DFT results

compound & system & method & remark & minimum Cu-Si distance from the solute [Å] & minimum Cu-Al distance from the solute [Å] & net atomic charge of the Cu solute (Bader) [e] & local magnetic moment of the Cu solute from Hirshfeld analysis [Bohr magnetons] & atomic volume of the Cu solute (Voronoi) [Å³] \\
\hline
Cu_Sc at the CSL interface between Al$_3$Sc(111) and 3C-SiC(111) with Si termination of the 3C-SiC & most stable site, one solute atom per 1.16 nm², matched at 4:13 surface cells, rotated by 13.9°, SiC strained by 4.1% and 4.1% & r2SCAN meta-GGA & an idealized interface, with no sites tried inside the SiC & 2.42 & 2.71 & -0.60 & 0.00 & 15.9 \\